DFT results

rev-vdW-DF2 gives tetragonal Ge3Ni2Zr(101) surface in I4/mmm (7.7 Å film) (remark: doubtful: it includes the strain energy of another functional's geometry) a surface energy of 1.68 J/m².
rVV10 gives monoclinic SnTe8TiZr2 in P2/m a DOS within ~0.4 eV of E_F of 0.489 states/eV per atom.
HSE06+BSE predicts that cubic CaF8Mg3 in Pm-3m has a 589 nm refractive index with excitonic contributions included of 1.520.
optB88-vdW gives O_F in rhombohedral F6NiRh in R-3 (4.17% O) (remark: doubtful: a missing or small moment may come from starting with too little spin, or none) a net spin magnetisation per cell of 10.98 Bohr magnetons.